First-principles data

Crystal & Case & Functional & Remark & Result \\
\hline
amorphous In-Ga-Zn oxide (In:Ga:Zn = 2:1:3) & Zn atom (bonded to 4 O at 1.95 to 2.06 Å) (the lower in coupling of 2 such), defect-free, quenched sample 1 & r2SCAN with semicore states & such values missed their lab check; a learned potential made the glass & QCC C_Q for Zn-67 16.6 MHz \\
amorphous Al2O3 with 7.2 F per nm² & reaction F* + aniline → NHPh* + HF, 1.11 nm² cell, gas at 10 Pa & transition-state theory on optB88-vdW//r2SCAN+rVV10 & r2SCAN+rVV10 missed its lab check on sticking probabilities; includes a rearrangement of the surface; one patch of a glass that a learned potential made; the slab has a lower form & log10 of the net rate per site in s⁻¹ at 150 °C, ignoring competing reactions -13.9; log10 of the net rate per site in s⁻¹ at 250 °C, ignoring competing reactions -8.4; log10 of the net rate per site in s⁻¹ at 350 °C, ignoring competing reactions -4.9; log10 of the net rate per site in s⁻¹ at 450 °C, ignoring competing reactions -2.8 \\